Calculations on Sn2SiGeO8 (Pm) with PBEsol+D3 yield a calculated bandgap energy of 0.92 eV.